First-principles data

| Formula | Space group | System | Theory | Unit-cell edge length a [Å] | Length of lattice vector c [Å] | Mass per unit volume [g/cm3] | Average nearest-neighbour interatomic distance [Å] | Shortest Mn–neighbor distance in the first coordination shell [Å] | Longest center-to-vertex distance in the Mn coordination polyhedron [Å] |
|---|---|---|---|---|---|---|---|---|---|
| V5MnSi2 | P-4m2 | +0.75% uniaxial strain along [001] | r²SCAN | 4.607 | 4.669 | 6.130 | 2.377 | 2.334 | 2.828 |